First-principles data

We ran BLYP on TaWNb2C4 [No. 156] (remark: doubtful: it includes the strain energy of another functional's geometry) and found that its E_form is -0.2 eV/atom.
We ran PBEsol on CdHg5S4Te2 [No. 156] and found that its E_form is -0.2 eV/atom.
We ran r2SCAN on AuGaS2 [No. 122] and found that its E_form is -0.5 eV/atom.
When Ga3Al3P2Sb4 [No. 156] is calculated with r2SCAN, the E_form is -0.3 eV/atom.